{"compound": "amorphous form of InGaZnO₄", "system": "O atom (bonded to 2 In, 1 Ga and 1 Zn; 3.86 Å from the defect) at an O vacancy holding two H (charge +2; as one H on metal and a hydroxyl; the missing O was bonded to 1 In, 1 Ga and 1 Zn; nearest metals Ga at 1.8 Å, In at 2.4 Å, Zn at 2.5 Å, Zn at 3.0 Å and Ga at 3.6 Å)", "method": "DFT-r2SCAN", "remark": "not checked against measurements; a learned potential made the glass; without the cell's charged background, about 0.2 eV higher per unit of positive charge; with the core hole its sign may differ", "initial-state ΔBE(O 1s) vs. the O mean in the defect-free film [eV]": -0.03, "initial-state ΔBE(O 1s) vs. the same atom without the defect [eV]": 0.06}